{"formula": "Ca7Ag4Si4", "sg": "Immm", "xc": "r2SCAN meta-GGA", "ρ [g/cm3]": 3.71, "E_hull (compound itself excluded from the hull) [meV atom⁻¹]": 22, "cohesive energy per atom [eV per atom]": 3.43, "DOS at E_F [per eV per atom]": 0.39}
{"formula": "TaO(AsO4)", "sg": "P4/n", "xc": "r2SCAN meta-GGA", "ρ [g/cm3]": 6.43, "E_hull (compound itself excluded from the hull) [meV atom⁻¹]": 6, "cohesive energy per atom [eV per atom]": 5.79}
{"formula": "Mg2IrH7", "sg": "R-3m", "xc": "r2SCAN meta-GGA", "ρ [g/cm3]": 4.73, "cohesive energy per atom [eV per atom]": 2.87}
{"formula": "La4In", "sg": "I4/m", "xc": "r2SCAN+rVV10", "ρ [g/cm3]": 6.86, "E_hull (compound itself excluded from the hull) [meV atom⁻¹]": 23, "cohesive energy per atom [eV per atom]": 4.21, "DOS at E_F [per eV per atom]": 1.14}
{"formula": "Zr4Al3C6", "sg": "R3m", "xc": "r2SCAN meta-GGA", "ρ [g/cm3]": 5.22, "E_hull (compound itself excluded from the hull) [meV atom⁻¹]": 205, "cohesive energy per atom [eV per atom]": 6.63, "DOS at E_F [per eV per atom]": 0.11}
{"formula": "DyCuAs2", "sg": "P4/nmm", "xc": "r2SCAN meta-GGA", "ρ [g/cm3]": 8.42, "E_hull (compound itself excluded from the hull) [meV atom⁻¹]": -30, "DOS at E_F [per eV per atom]": 0.19}
{"formula": "La2Tl", "sg": "I4/mmm", "xc": "GGA-PBE", "ρ [g/cm3]": 8.41, "E_hull (compound itself excluded from the hull) [meV atom⁻¹]": 54, "cohesive energy per atom [eV per atom]": 3.75, "DOS at E_F [per eV per atom]": 1.58}
{"formula": "CaLuPt", "sg": "I4/mmm", "xc": "r2SCAN meta-GGA", "ρ [g/cm3]": 8.80, "E_hull (compound itself excluded from the hull) [meV atom⁻¹]": 98, "cohesive energy per atom [eV per atom]": 4.89, "DOS at E_F [per eV per atom]": 0.57}
{"formula": "La3Ni4Si4", "sg": "Immm", "xc": "r2SCAN meta-GGA", "ρ [g/cm3]": 6.24, "E_hull (compound itself excluded from the hull) [meV atom⁻¹]": 11, "cohesive energy per atom [eV per atom]": 5.22, "DOS at E_F [per eV per atom]": 0.79}
{"formula": "BaScGe", "sg": "P4/nmm", "xc": "GGA-PBE", "ρ [g/cm3]": 4.71, "E_hull (compound itself excluded from the hull) [meV atom⁻¹]": 57, "cohesive energy per atom [eV per atom]": 3.84, "DOS at E_F [per eV per atom]": 0.94}
{"formula": "NaLi2As", "sg": "P63/mmc", "xc": "r2SCAN meta-GGA", "ρ [g/cm3]": 2.28, "cohesive energy per atom [eV per atom]": 2.40}
{"formula": "LuRuSi", "sg": "P4/nmm", "xc": "r2SCAN meta-GGA", "ρ [g/cm3]": 9.20, "E_hull (compound itself excluded from the hull) [meV atom⁻¹]": 31, "cohesive energy per atom [eV per atom]": 5.94, "DOS at E_F [per eV per atom]": 0.52}
{"formula": "CsLiY2O4", "sg": "R3m", "xc": "r2SCAN meta-GGA", "ρ [g/cm3]": 5.08, "cohesive energy per atom [eV per atom]": 5.65}
{"formula": "NiAs-type ScTe", "sg": "P6_3/mmc", "xc": "GGA-PBE", "ρ [g/cm3]": 5.57, "E_hull (compound itself excluded from the hull) [meV atom⁻¹]": -96, "cohesive energy per atom [eV per atom]": 4.44, "DOS at E_F [per eV per atom]": 0.80, "experiment": "density = 5.65 g/cm³ (hexagonal, 298 K)"}
{"formula": "PbCe2N2", "sg": "I4/mmm", "xc": "r2SCAN meta-GGA", "ρ [g/cm3]": 7.67, "cohesive energy per atom [eV per atom]": 5.41, "DOS at E_F [per eV per atom]": 0.49}
{"formula": "Sc5Ga3", "sg": "P6_3/mcm", "xc": "GGA-PBE", "ρ [g/cm3]": 4.25, "E_hull (compound itself excluded from the hull) [meV atom⁻¹]": 18, "cohesive energy per atom [eV per atom]": 4.08, "DOS at E_F [per eV per atom]": 1.29}
{"formula": "MgZrF6", "sg": "Fm-3m", "xc": "r2SCAN meta-GGA", "ρ [g/cm3]": 3.01, "E_hull (compound itself excluded from the hull) [meV atom⁻¹]": -2, "cohesive energy per atom [eV per atom]": 5.54}
{"formula": "KMoO2(PO4)", "sg": "Fddd", "xc": "r2SCAN meta-GGA", "ρ [g/cm3]": 3.26, "E_hull (compound itself excluded from the hull) [meV atom⁻¹]": -4, "cohesive energy per atom [eV per atom]": 5.31}
{"formula": "Ni12Ge3Si3C", "sg": "Pm", "case": "ISPIN = 1", "xc": "r2SCAN meta-GGA", "ρ [g/cm3]": 7.96, "cohesive energy per atom [eV per atom]": 4.92, "DOS at E_F [per eV per atom]": 0.303}
{"formula": "Ca3Cu2Si2", "sg": "Imm2", "xc": "r2SCAN meta-GGA", "ρ [g/cm3]": 3.19, "cohesive energy per atom [eV per atom]": 3.73, "DOS at E_F [per eV per atom]": 0.45}
{"formula": "Sr6Ni4Ga2O17", "sg": "C2", "xc": "r2SCAN+U", "ρ [g/cm3]": 5.24, "E_hull (compound itself excluded from the hull) [meV atom⁻¹]": 24}
{"formula": "Pb2CdF6", "sg": "C2/c", "xc": "r2SCAN meta-GGA", "ρ [g/cm3]": 7.20, "E_hull (compound itself excluded from the hull) [meV atom⁻¹]": 16, "cohesive energy per atom [eV per atom]": 3.85}
{"formula": "Heusler Pd2ZrAl", "xc": "r2SCAN meta-GGA", "ρ [g/cm3]": 8.30, "E_hull (compound itself excluded from the hull) [meV atom⁻¹]": 9, "cohesive energy per atom [eV per atom]": 5.20, "DOS at E_F [per eV per atom]": 0.64}
{"formula": "CsCuH2S2", "sg": "P21/c", "xc": "r2SCAN+rVV10", "ρ [g/cm3]": 3.08, "E_hull (compound itself excluded from the hull) [meV atom⁻¹]": 63, "cohesive energy per atom [eV per atom]": 3.16}
{"formula": "TaOCl2", "sg": "C2/m", "xc": "r2SCAN+rVV10", "ρ [g/cm3]": 5.59, "cohesive energy per atom [eV per atom]": 5.61}
{"formula": "ThRu", "sg": "Cmcm", "xc": "GGA-PBE", "ρ [g/cm3]": 12.28, "E_hull (compound itself excluded from the hull) [meV atom⁻¹]": -101, "cohesive energy per atom [eV per atom]": 7.03, "DOS at E_F [per eV per atom]": 0.63}
{"formula": "Hf2S", "sg": "P6_3/mmc", "xc": "r2SCAN+rVV10", "ρ [g/cm3]": 11.22, "E_hull (compound itself excluded from the hull) [meV atom⁻¹]": -39, "cohesive energy per atom [eV per atom]": 6.68, "DOS at E_F [per eV per atom]": 0.37, "experiment": "density = 11 g/cm³ (x-ray)"}
{"formula": "BaAuAs", "sg": "P6_3/mmc", "xc": "r2SCAN+rVV10", "ρ [g/cm3]": 8.39, "E_hull (compound itself excluded from the hull) [meV atom⁻¹]": -148, "cohesive energy per atom [eV per atom]": 4.11, "DOS at E_F [per eV per atom]": 0.03}
{"formula": "CoSn2", "sg": "I4/mcm", "xc": "r2SCAN meta-GGA", "ρ [g/cm3]": 9.11}
{"formula": "ZrIrSb", "sg": "F-43m", "case": "no spin", "xc": "r2SCAN meta-GGA", "ρ [g/cm3]": 10.61, "cohesive energy per atom [eV per atom]": 6.23}
{"formula": "Ba2PtAg", "sg": "P2_1/m", "xc": "r2SCAN meta-GGA", "ρ [g/cm3]": 7.31, "E_hull (compound itself excluded from the hull) [meV atom⁻¹]": 25, "cohesive energy per atom [eV per atom]": 3.73, "DOS at E_F [per eV per atom]": 0.60}
{"formula": "PaGeSe", "sg": "I4/mmm", "xc": "r2SCAN+rVV10", "ρ [g/cm3]": 9.73, "E_hull (compound itself excluded from the hull) [meV atom⁻¹]": -82, "cohesive energy per atom [eV per atom]": 5.70, "DOS at E_F [per eV per atom]": 0.86}